Simulation summary

compound  symmetry  theory  remark  result
Y2Ge2O7  C2/m, #12  r2SCAN meta-GGA  -  C46 21.7 GPa
LaTi2Rh2  I4/mmm, #139  r2SCAN meta-GGA  -  C11 166 GPa; C12 108 GPa; C13 94.2 GPa; C33 137 GPa; C44 21.8 GPa; C66 33.4 GPa
KMgSb  P4/nmm, #129  r2SCAN+rVV10  -  C11 60.9 GPa; C12 7.8 GPa; C13 15.6 GPa; C33 41.9 GPa; C44 11.5 GPa; C66 21.9 GPa
CsPaH2Cl8  P-1, #2  r2SCAN+rVV10  -  C44 5.5 GPa; C55 8.5 GPa; C66 6.1 GPa; C14 -0.5 GPa; C15 -0.6 GPa; C16 -1.3 GPa
RbFeP2O7  P21/c  r2SCAN+U  -  C44 29.3 GPa; C55 37.9 GPa; C66 56.7 GPa; C15 0.7 GPa; C25 5.7 GPa; C35 0.4 GPa
Mg7FeSi4O16  P-1, #2  r2SCAN+U  -  C44 67.4 GPa; C55 81.6 GPa; C66 75.9 GPa; C14 0.4 GPa; C15 0.6 GPa; C16 0.7 GPa
BaAu6Sn4  P-6, #174  r2SCAN meta-GGA  elastically unstable  C11 63.7 GPa; C12 69.3 GPa; C13 36.4 GPa; C33 70.0 GPa; C44 13.8 GPa
Zr2AsPS2  Imm2, #44  r2SCAN meta-GGA  -  C11 180 GPa; C12 68.8 GPa; C13 45.8 GPa; C22 199 GPa; C23 61.3 GPa; C33 314 GPa
CaYRhPd  F-43m, #216  r2SCAN meta-GGA  -  C11 115 GPa; C12 74.5 GPa; C44 31.3 GPa
CaY2Zn4Si4  Immm, #71  r2SCAN meta-GGA  -  C11 124 GPa; C12 48.8 GPa; C13 46.6 GPa; C22 179 GPa; C23 51.5 GPa; C33 192 GPa
Ni2Sb3  R-3c  r2SCAN meta-GGA  -  C11 168 GPa; C12 78.6 GPa; C13 69.0 GPa; C33 138 GPa; C44 37.2 GPa; C14 6.3 GPa
Zr3Ir2PdZn2Al  Amm2, #38  r2SCAN meta-GGA  -  C44 52.3 GPa; C55 76.7 GPa; C66 81.5 GPa
MgHf2Co3  P4/mmm, #123  r2SCAN meta-GGA  -  C11 206 GPa; C12 66.4 GPa; C13 67.1 GPa; C33 199 GPa; C44 66.1 GPa; C66 88.1 GPa
BaCaVO(PO4)2  P21/c  r2SCAN+U  -  C11 132 GPa; C12 55.9 GPa; C13 68.7 GPa; C22 152 GPa; C23 66.1 GPa; C33 127 GPa
Y6SnAs2Se3  C2/m, #12  r2SCAN+rVV10  -  C46 -10.2 GPa
C6H15ClN2S  P-1  r2SCAN+rVV10  -  C45 0.3 GPa; C46 0.3 GPa; C56 0.2 GPa
V2O5  Cc  r2SCAN meta-GGA  -  C11 160 GPa; C12 39.5 GPa; C13 38.1 GPa; C22 46.2 GPa; C23 1.5 GPa; C33 53.2 GPa
ScZrAuIn  P4mm, #99  r2SCAN meta-GGA  -  C11 131 GPa; C12 74.1 GPa; C13 91.5 GPa; C33 138 GPa; C44 62.8 GPa; C66 42.6 GPa
Nb5W3  P4/mmm, #123  r2SCAN meta-GGA  -  C11 350 GPa; C12 154 GPa; C13 159 GPa; C33 333 GPa; C44 37.8 GPa; C66 34.6 GPa
Ni3Si  Fm-3m  r2SCAN meta-GGA  elastically unstable  C11 220 GPa; C12 244 GPa; C44 130 GPa
Mn2Fe3Ga3  Pmmm, #47  r2SCAN meta-GGA  -  C11 159 GPa; C12 115 GPa; C13 66.5 GPa; C22 146 GPa; C23 94.6 GPa; C33 173 GPa
Ba5Sr7  C2/m, #12  r2SCAN meta-GGA  -  C11 13.0 GPa; C12 8.5 GPa; C13 8.4 GPa; C22 22.1 GPa; C23 -0.3 GPa; C33 22.0 GPa
Rb2Pt3USe6  Fmmm  r2SCAN+rVV10  -  C11 66.1 GPa; C12 14.2 GPa; C13 34.1 GPa; C22 28.6 GPa; C23 14.1 GPa; C33 66.7 GPa
RbDyO2  R-3m, #166  r2SCAN meta-GGA  -  C11 200 GPa; C12 55.6 GPa; C13 36.7 GPa; C33 158 GPa; C44 34.3 GPa; C14 6.6 GPa